r2SCAN+SOC predicts that electrons as charge carriers in potassium metaborate (KBO<sub>2</sub>) in R-3c, no. 167 has a highest power factor over relaxation time (300 K) of 3.3 ×10¹⁰ W/(m K² s), a highest power factor over relaxation time (600 K) of 9.2 ×10¹⁰ W/(m K² s) and a highest power factor over relaxation time (900 K) of 16 ×10¹⁰ W/(m K² s). r²SCAN gives V<sub>3</sub>Ga<sub>2</sub>N in P4<sub>1</sub>32, no. 213 a highest phonon frequency of 612 cm-1, a mean phonon frequency of 275 cm-1, a Debye temperature of the mean phonon frequency of 528 K, a widest phonon gap of 198 cm-1, a zero point energy of 51.2 meV/atom and an isochoric specific heat at 298 K of 0.415 J/(g K). r²SCAN predicts that CuZn<sub>2</sub>AlS<sub>4</sub> in I-42m, no. 121 has a strongest Raman line of 299 cm-1, a strongest Raman line percent of area of 44, a strongest Raman line efficiency of 440 ×10⁻⁹ per cm per sr, a total Raman efficiency of 990 ×10⁻⁹ per cm per sr and a mean electronic permittivity of 5.72. HSE06+SOC predicts that electrons as charge carriers in CuAu-type InGaP<sub>2</sub> has a Seebeck coefficient at 600 K (doping 1e+18 per cm³) of -352 μV/K, a Seebeck coefficient at 600 K (doping 1e+19 per cm³) of -193 μV/K and a Seebeck coefficient at 600 K (doping 1e+20 per cm³) of -113 μV/K.